crystal; space group; case; functional; remark; result
Na2Mg2SbBi; P4mm, no. 99; -; PBEsol; doubtful; "mean electronic relative permittivity 11.65; mean lattice thermal conductivity at 300 K 1.959 W/(m K); lattice thermal conductivity across the c axis at 300 K 2.328 W/(m K); lattice thermal conductivity along the c axis at 300 K 1.221 W/(m K); mean lattice thermal conductivity at 300 K with a single isotope of each element 1.999 W/(m K); long-wavelength refractive index (mean over directions) 3.413"
Ag3AuSe2; R32, no. 155; -; PBEsol; doubtful; "mean electronic relative permittivity 11.19; long-wavelength refractive index (mean over directions) 3.345"
BaSrOsH6; F-43m, no. 216; -; PBEsol; -; "mean electronic relative permittivity 4.552; long-wavelength refractive index (mean over directions) 2.134; birefringence (extraordinary less ordinary index) 0.000"
GaAl3P3Sb; Pmm2, no. 25; -; PBEsol; doubtful; "mean electronic relative permittivity 10.07; long-wavelength refractive index (mean over directions) 3.173"
LuSc2AlO6; R3, no. 146; -; r2SCAN; -; "mean electronic relative permittivity 4.062; long-wavelength refractive index (mean over directions) 2.015; birefringence (extraordinary less ordinary index) -0.065"
PInO3; Cmc21, no. 36; -; r2SCAN; -; "mean electronic relative permittivity 3.848; long-wavelength refractive index (mean over directions) 1.962"
ZnCdSSe; Cm, no. 8; (001)-plane biaxial strain: +1%, cell clamped out of plane; PBEsol; doubtful; "mean electronic relative permittivity 6.860; long-wavelength refractive index (mean over directions) 2.619"
Li4Cl3Br; Pm-3m, no. 221; -; r2SCAN; -; "mean electronic relative permittivity 2.919; long-wavelength refractive index (mean over directions) 1.708; birefringence (extraordinary less ordinary index) 0.000"